Simulation summary

* Hf1 N2 Zr1 (110) (P4/mmm), film thickness 6.8 Å: DFT-PBEsol avg. NN distance r_NN 2.199 angstrom, slab thickness between the outermost nuclei 4.753 angstrom, shortest interatomic distance d_min 2.119 angstrom